Calculated properties

Formula & Space group & Case & Method & Remark & Density of states within about 0.2 eV of the Fermi level [states/eV per atom] \\
\hline
rock-salt AlAs & Fm-3m & (001) surface, 13.1 Å film & DFT-r2SCAN & doubtful & 0.349 \\